Computed values

- tetragonal Ag2MgSiS4(101) (I-4, #82): DFT-r2SCAN surface energy 0.47 J m-2
- rhombohedral NiGeF6 (R-3, #148): DFT-r2SCAN crystallographic density D_x 4.45 g/cc, energy above the convex hull of competing phases -89 meV per atom, cohesive energy per atom 4.24 eV atom⁻¹
- cubic Gd3MgO(100) (Pm-3m, #221): DFT-r2SCAN E_ad (intact H2, r2SCAN) -0.20 eV
- Ti12Sn3SiO32 (C2): r2SCANh calculated E_gap 3.68 eV
- monoclinic SmMoO4Cl(001) (C2/m, #12): DFT-r2SCAN E_ad (intact H2, r2SCAN) -0.15 eV
- GdGaGe (P3m1): DFT-r2SCAN magnetization M 0.00 μB/atom
- monoclinic Y4C7 (P21/c, #14), oxygen interstitial (O_i): r2SCAN, against HSE06's band edges donor ionization energy ΔE_D from the conduction band edge 0.17 eV
- tetragonal MgHg2 (I4/mmm, #139): DFT-r2SCAN modulus of rigidity 12 GPa, elastic modulus (E) 33 GPa
- Li3YPt2 (P-3m1), (01-12) surface: DFT-r2SCAN surface energy 0.87 J m-2
- triclinic Hg3Cd8WSe12 (P1, #1): r2SCAN+rVV10 crystallographic density D_x 6.41 g/cc, energy above the convex hull of competing phases 187 meV per atom, cohesive energy per atom 2.65 eV atom⁻¹, D(E_F) 0.06 per eV per atom
- hexagonal Hg(SH)Br (P63mc, #186): r2SCAN+rVV10 enthalpy of formation -0.28 eV atom⁻¹
- monoclinic Ti5MoN6 (C2/m, #12), neutral vacancy on the nitrogen sublattice (V_N), N-rich: DFT-r2SCAN defect formation energy 2.43 eV
- 1T-zirconium diselenide (P-3m1, #164): r2SCAN+rVV10 volume 25.6 Å^3/atom
- tetragonal Fe6AlGe(102) (P4/mmm, #123): DFT-r2SCAN surface energy 2.13 J m-2
- orthorhombic KCu2VS4 (Ama2, #40): DFT-r2SCAN volume 22.1 Å^3/atom
- tetragonal La5Pd2Sb(001) (I4/mcm, #140): DFT-r2SCAN (remark: on the Sb side of (001), with the saddle 0.63 eV below the gas) kinetic barrier to dissociative adsorption of H2S gas with the r2SCAN meta-GGA 0.00 eV